Simulation summary

At the DFT-r2SCAN level, Ga$_{2}$CrTe$_{4}$ (P$\bar{3}$m1) shows a mass per unit volume of 5.47 g/cm3, a decomposition energy ΔE$_{d}$ (compound minus competing phases) of 46 meV/atom, an energy of cohesion of 3.00 eV atom⁻¹ and a D(E$_{F}$) of 0.36 per eV per atom.
According to r²SCAN+rVV10, B3 magnesium selenide has a mass per unit volume of 3.29 g/cm3, a decomposition energy ΔE$_{d}$ (compound minus competing phases) of 24 meV/atom and an energy of cohesion of 3.71 eV atom⁻¹. When MgSe (phase not stated) is measured, the cohesive energy is 662 kJ/mol (heats of formation). When MgSe (rock salt, Fm-3m) is measured, the density is 4.2 g/cm³.
At the DFT-PBEsol level, brownmillerite Sr2In2O5 (Ima2) shows a mass per unit volume of 5.80 g/cm3 and a decomposition energy ΔE$_{d}$ (compound minus competing phases) of 48 meV/atom.
At the DFT-r2SCAN level, ferrocolumbite (iron(II) niobate) shows a mass per unit volume of 5.47 g/cm3, a decomposition energy ΔE$_{d}$ (compound minus competing phases) of -19 meV/atom and an energy of cohesion of 6.43 eV atom⁻¹.
According to r²SCAN+rVV10, Ba5CrN5 (C2/m) has a mass per unit volume of 5.00 g/cm3 and an energy of cohesion of 4.52 eV atom⁻¹.
At the r²SCAN+rVV10 level, CuPdSbS$_{3}$ (P2$_{1}$2$_{1}$2$_{1}$) shows a mass per unit volume of 5.48 g/cm3, a decomposition energy ΔE$_{d}$ (compound minus competing phases) of -27 meV/atom and an energy of cohesion of 3.85 eV atom⁻¹.
According to DFT-r2SCAN, ScTi$_{2}$O$_{5}$ (C2/c) has a mass per unit volume of 4.12 g/cm3, a decomposition energy ΔE$_{d}$ (compound minus competing phases) of 17 meV/atom, an energy of cohesion of 6.88 eV atom⁻¹ and a D(E$_{F}$) of 0.19 per eV per atom.
According to DFT-r2SCAN, GdNiGa3 (I4mm) has a mass per unit volume of 8.06 g/cm3, a decomposition energy ΔE$_{d}$ (compound minus competing phases) of -2 meV/atom, an energy of cohesion of 4.06 eV atom⁻¹ and a D(E$_{F}$) of 0.42 per eV per atom.
According to DFT-r2SCAN, CoCr2Se4 (C2/m) has a mass per unit volume of 5.98 g/cm3, a decomposition energy ΔE$_{d}$ (compound minus competing phases) of 35 meV/atom and an energy of cohesion of 3.79 eV atom⁻¹.
According to r²SCAN+rVV10, KSbS$_{2}$ (C2/c) has a mass per unit volume of 3.26 g/cm3, a decomposition energy ΔE$_{d}$ (compound minus competing phases) of -24 meV/atom and an energy of cohesion of 3.34 eV atom⁻¹. In the lab, it shows a density of 3.26 g/cm³ (monoclinic, X-ray density).
At the r²SCAN+U level, Mg$_{3}$Ni$_{3}$MnO$_{8}$ (R$\bar{3}$m) shows a mass per unit volume of 4.92 g/cm3 and a decomposition energy ΔE$_{d}$ (compound minus competing phases) of 7 meV/atom.
At the optB86b-vdW level, Ir$_{3}$Se$_{8}$ (R$\bar{3}$) shows a mass per unit volume of 9.25 g/cm3, a decomposition energy ΔE$_{d}$ (compound minus competing phases) of -35 meV/atom and a D(E$_{F}$) of 0.34 per eV per atom.
According to r²SCAN+rVV10, BiIrSe (P2$_{1}$3) has a mass per unit volume of 12.62 g/cm3, a decomposition energy ΔE$_{d}$ (compound minus competing phases) of -79 meV/atom and an energy of cohesion of 4.57 eV atom⁻¹. As measured, it has a density of 12.82 g/cm³ (pyrite type, 298 K, ordered, X-ray density).
According to DFT-r2SCAN, MgZrRh (P4/nmm) has a mass per unit volume of 6.65 g/cm3, a decomposition energy ΔE$_{d}$ (compound minus competing phases) of 25 meV/atom, an energy of cohesion of 4.84 eV atom⁻¹ and a D(E$_{F}$) of 0.49 per eV per atom.
At the DFT-r2SCAN level, Au2Cd3 (P-3m1) shows a mass per unit volume of 11.45 g/cm3, a decomposition energy ΔE$_{d}$ (compound minus competing phases) of -8 meV/atom, an energy of cohesion of 2.22 eV atom⁻¹ and a D(E$_{F}$) of 0.33 per eV per atom.
At the DFT-HSE06 level, Ca$_{2}$TmSbO$_{6}$ (R$\bar{3}$) shows a mass per unit volume of 5.93 g/cm3 and a decomposition energy ΔE$_{d}$ (compound minus competing phases) of -17 meV/atom.
At the DFT-r2SCAN level, GdUTe$_{4}$ (Imm2) shows a mass per unit volume of 7.94 g/cm3, a decomposition energy ΔE$_{d}$ (compound minus competing phases) of -3 meV/atom, an energy of cohesion of 4.34 eV atom⁻¹ and a D(E$_{F}$) of 0.48 per eV per atom.
According to r²SCAN+U+rVV10, LuWO$_{4}$ (P2/c) has a mass per unit volume of 10.04 g/cm3 and a decomposition energy ΔE$_{d}$ (compound minus competing phases) of 8 meV/atom.
According to r²SCAN+rVV10, ordered BeTe$_{0.6}$Se$_{0.4}$ (C2) has a mass per unit volume of 4.80 g/cm3, a decomposition energy ΔE$_{d}$ (compound minus competing phases) of 27 meV/atom and an energy of cohesion of 3.85 eV atom⁻¹.
At the DFT-r2SCAN level, YFe5B2 (P4/mmm) shows a mass per unit volume of 6.42 g/cm3, a decomposition energy ΔE$_{d}$ (compound minus competing phases) of 371 meV/atom, an energy of cohesion of 4.85 eV atom⁻¹ and a D(E$_{F}$) of 0.36 per eV per atom.
According to DFT-r2SCAN, PbNb$_{5}$Se$_{8}$ (C2/m) has a mass per unit volume of 7.31 g/cm3, a decomposition energy ΔE$_{d}$ (compound minus competing phases) of 87 meV/atom, an energy of cohesion of 4.84 eV atom⁻¹ and a D(E$_{F}$) of 0.33 per eV per atom.
According to DFT-r2SCAN, defect chalcopyrite HgAl$_{2}$S$_{4}$ has a mass per unit volume of 3.99 g/cm3, a decomposition energy ΔE$_{d}$ (compound minus competing phases) of -31 meV/atom and an energy of cohesion of 3.77 eV atom⁻¹. As measured, it has a density of 4.112 g/cm³ (tetragonal, chalcopyrite type, X-ray density).
At the DFT-r2SCAN level, wurtz-stannite Cu$_{2}$HgSiS$_{4}$ shows a mass per unit volume of 5.23 g/cm3, a decomposition energy ΔE$_{d}$ (compound minus competing phases) of -2 meV/atom and an energy of cohesion of 3.59 eV atom⁻¹. In the lab, it shows a density of 5.218 g/cm³ (wurtz-stannite, 300 K, X-ray).
At the DFT-r2SCAN level, Cu2CdGeSe2S2 (Pmn21) shows a mass per unit volume of 5.19 g/cm3, a decomposition energy ΔE$_{d}$ (compound minus competing phases) of 13 meV/atom and an energy of cohesion of 3.42 eV atom⁻¹.
At the r²SCAN+U level, Cr3(PO4)2 (P21/c) shows a mass per unit volume of 3.75 g/cm3 and a decomposition energy ΔE$_{d}$ (compound minus competing phases) of 41 meV/atom.
At the DFT-r2SCAN level, Ga$_{2}$GeTe (I$\bar{4}$2d) shows a mass per unit volume of 5.32 g/cm3, a decomposition energy ΔE$_{d}$ (compound minus competing phases) of -19 meV/atom and an energy of cohesion of 3.20 eV atom⁻¹.
According to r²SCAN+U, YWO4 (Cmmm) has a mass per unit volume of 7.13 g/cm3 and a decomposition energy ΔE$_{d}$ (compound minus competing phases) of 74 meV/atom.
At the DFT-r2SCAN level, ferroelectric lithium tantalate (R3c) shows a mass per unit volume of 7.45 g/cm3, a decomposition energy ΔE$_{d}$ (compound minus competing phases) of -38 meV/atom and an energy of cohesion of 6.53 eV atom⁻¹. When LiTaO3 (R3c) is measured, the density is 7.45 g/cm³ (trigonal, single crystal, 298 K).
According to r²SCAN+rVV10, rubidium aluminate (RbAlO$_{2}$) (Fd$\bar{3}$m) has a mass per unit volume of 3.74 g/cm3, a decomposition energy ΔE$_{d}$ (compound minus competing phases) of 27 meV/atom and an energy of cohesion of 5.38 eV atom⁻¹.
At the DFT-r2SCAN level, NiIrO$_{4}$ (Cmmm) shows a mass per unit volume of 8.59 g/cm3, a decomposition energy ΔE$_{d}$ (compound minus competing phases) of 3 meV/atom, an energy of cohesion of 4.82 eV atom⁻¹ and a D(E$_{F}$) of 0.26 per eV per atom.
According to r²SCAN+rVV10, palladium thiophosphate (Pd$_{3}$P$_{2}$S$_{8}$) (P$\bar{3}$m1) has a mass per unit volume of 3.57 g/cm3, a decomposition energy ΔE$_{d}$ (compound minus competing phases) of -42 meV/atom and an energy of cohesion of 3.83 eV atom⁻¹.
According to DFT-r2SCAN, MgMn$_{6}$O$_{12}$ (Cc) has a mass per unit volume of 4.69 g/cm3, a decomposition energy ΔE$_{d}$ (compound minus competing phases) of 21 meV/atom and an energy of cohesion of 5.03 eV atom⁻¹.